Computed values

formula	method	remark	adsorption energy at the physisorption minimum (negative for binding) [eV]
one H2 molecule on free-standing pristine monolayer h-BN	rev-vdW-DF2 on r²SCAN+rVV10 geometries	r2SCAN+rVV10 missed its lab check on the few such cases measured	-0.052